Within r²SCAN, an H atom (of a hydroxyl; nearest O at 1.033 and 1.46 Å; its O has Ga at 1.99 Å (which has 3 O), Zn at 2.01 Å (4 O), Zn at 2.08 Å (4 O)) at interstitial H (charge -1; as a hydroxyl; nearest metals Ga at 2.4 Å, Zn at 2.5 Å, Zn at 2.5 Å, Zn at 2.7 Å and Zn at 2.7 Å) in amorphous Ga-Zn oxide (Ga:Zn = 1:2) (remark: such values missed their lab check, which had only other elements; a learned potential made the glass; metals trap two of the electrons, and in HSE06 such forms are almost never as stable as charge +1; includes a lasting rearrangement of the glass) is found to have a C_Q(²H) of 0.130 MHz and a quadrupolar asymmetry of 0.09.